Computed values

crystal	symmetry	method	rigidity modulus [GPa]	modulus of elasticity in tension [GPa]
N30O5Sc34Sr	I4/m	DFT-r2SCAN	158	377
AgGaP2S6	Pbca	r²SCAN+rVV10	13	32
CeHf7O16	P-1	DFT-r2SCAN	85	224
Ag11O16V4	P1	r²SCAN+U	13	36
BaGaSc	P-62m	DFT-PBEsol	13	36
C3VW2	P63/mmc	DFT-r2SCAN	235	580
GdLiN4Si2	Pca21	DFT-r2SCAN	96	240
CCa2O4	Pnma	DFT-r2SCAN	57	148
LuNd2Pt2	R-3	DFT-r2SCAN	16	45
O4PbU	Pbcm	DFT-r2SCAN	34	90
Be3Cd8O11	Cc	DFT-r2SCAN	33	92
CaInN	P63mc	DFT-r2SCAN	50	121
Sn4B2O11	P-1	DFT-r2SCAN	70	184
Mn2Co2NiRhSn2	R3m	DFT-r2SCAN	80	207
Cd2SCl2	P-3m1	r²SCAN+rVV10	17	43
C2PaZr	R-3m	DFT-r2SCAN	127	316
Bi17GdSb6Se36	Pm	r²SCAN+rVV10	11	30
CsFeIrSc4Te2	P4/mmm	DFT-r2SCAN	24	58
Al5BeGe2Ir8K2	I4/mmm	r²SCAN+rVV10	43	102
SrCaB10C4N4H6	Cm	DFT-r2SCAN	69	171
As4NiPd	P21/c	r²SCAN+rVV10	69	175
Ba2PbTiO6	Pc	DFT-r2SCAN	55	141
AlCaSbTe	P63mc	r²SCAN+rVV10	22	57
Br3Ca4KP2	R-3m	DFT-r2SCAN	21	52
Re3Co	R-3m	DFT-r2SCAN	167	433
InS2Zn	P-3m1	r²SCAN+rVV10	27	71
CuNa3NbO12Ta3	R3	DFT-r2SCAN	77	198
Ge2Os	C2/m	DFT (LDA)	117	292
Ta6In3C4	P-6m2	DFT-PBEsol	114	286
BaPd	P63/mmc	DFT-PBEsol	16	43
Cu2O4Po	I41/a	r²SCAN+U	64	172
Mg15O18V2	C2	r²SCAN+U	128	304